Task: estimate the HSE06 on r²SCAN geometries result for an In atom (bonded to 5 O at 2.05 to 2.27 Å) in amorphous InGaZnO4 (defect-free, quenched sample 6) (remark: such values missed their lab check, which had only other elements; a learned potential made the glass; the sign means little, as η is near 1).
Answer: quadrupole coupling constant C_Q of ¹¹⁵In -220 MHz